adsorbed CH2F2 on the distorted bare c-TaN(100) surface, coverage 0.65 per nm², intact by rev-vdW-DF2 (remark: the same calculation in r2SCAN+rVV10 missed its lab check; the thin slab distorts; the surface is metastable, as it has a lower form) → electronic adsorption energy ΔE_ads, exothermic negative -0.41 eV